{"formula": "Sc4RhPt3", "sg": "Im-3m", "case": "spin-orbit: if heavy", "xc": "the bands' velocities (r2SCAN, with PBEsol's spin-orbit correction)", "r2SCAN plasma energy including any spin-orbit correction [eV]": 6.27}
{"formula": "BiZr3Te2", "sg": "P-62m, #189", "case": "spin-orbit: if heavy", "xc": "the bands' velocities (r2SCAN, with PBEsol's spin-orbit correction)", "r2SCAN plasma energy including any spin-orbit correction [eV]": 2.66}
{"formula": "Lu3NiC4", "sg": "Immm, #71", "case": "spin-orbit: if heavy", "xc": "the bands' velocities (r2SCAN, with PBEsol's spin-orbit correction)", "r2SCAN plasma energy including any spin-orbit correction [eV]": 2.72}
{"formula": "CsIn2SbAs", "sg": "Pmmn", "case": "spin-orbit: if heavy", "xc": "the bands' velocities (r2SCAN, with PBEsol's spin-orbit correction)", "r2SCAN plasma energy including any spin-orbit correction [eV]": 3.51}
{"formula": "Mg2HfN2", "sg": "R-3m, #166", "case": "spin-orbit: if heavy", "xc": "the bands' velocities (r2SCAN, with PBEsol's spin-orbit correction)", "r2SCAN plasma energy including any spin-orbit correction [eV]": 3.57}
{"formula": "ScTaB4", "sg": "Immm, #71", "case": "spin-orbit: if heavy", "xc": "the bands' velocities (r2SCAN, with PBEsol's spin-orbit correction)", "r2SCAN plasma energy including any spin-orbit correction [eV]": 4.32}
{"formula": "Hf4GaSnC2", "sg": "P-6m2, #187", "case": "spin-orbit: if heavy", "xc": "the bands' velocities (r2SCAN, with PBEsol's spin-orbit correction)", "r2SCAN plasma energy including any spin-orbit correction [eV]": 4.22}
{"formula": "Hf4Ru3CuSb4", "sg": "P-43m", "case": "spin-orbit: if heavy", "xc": "the bands' velocities (r2SCAN, with PBEsol's spin-orbit correction)", "r2SCAN plasma energy including any spin-orbit correction [eV]": 2.36}
{"formula": "LuHf2B2N2", "sg": "R-3m", "case": "spin-orbit: if heavy", "xc": "the bands' velocities (r2SCAN, with PBEsol's spin-orbit correction)", "r2SCAN plasma energy including any spin-orbit correction [eV]": 4.97}
{"formula": "HfTi2N", "sg": "Cmmm, #65", "case": "spin-orbit: if heavy", "xc": "the bands' velocities (r2SCAN, with PBEsol's spin-orbit correction)", "r2SCAN plasma energy including any spin-orbit correction [eV]": 3.55}
{"formula": "AcInBiSb", "sg": "P21/m", "case": "spin-orbit: if heavy", "xc": "the bands' velocities (r2SCAN, with PBEsol's spin-orbit correction)", "r2SCAN plasma energy including any spin-orbit correction [eV]": 3.15}
{"formula": "KBaCu2Sb2", "sg": "Pnnm, #58", "xc": "the bands' velocities (r2SCAN, with PBEsol's spin-orbit correction)", "r2SCAN plasma energy including any spin-orbit correction [eV]": 3.19}